formula & symmetry & functional & result \\
\hline
AcVO4 & P21/c & r2SCAN+rVV10 & density 6.43 g/cm³; cohesive energy 6.72 eV/atom \\
CuSeO4 & Pnma, #62 & r2SCAN+U+rVV10 & density 4.73 g/cm³; energy above competing phases -55 meV/atom \\
CaV3Sb4 & Fmmm, #69 & r2SCAN & density 6.55 g/cm³; energy above competing phases 56 meV/atom; cohesive energy 3.71 eV/atom; states at Fermi level 0.44 per eV per atom \\
CuIn3V4O16 & P2/m, #10 & r2SCAN+U & density 4.62 g/cm³; energy above competing phases 28 meV/atom \\